[PET-MAD-S 1.6+D3(BJ) (machine-learned potential)] MgCdZn2Se4 (space group Pm), +0.8% biaxial strain in the (001) plane: atomic volume = 24.9 Å^3/atom
[DFT (PBEsol)] cubic Ba₂O₆PSb (space group Fm3̄m, cubic): atomic volume = 13.1 Å^3/atom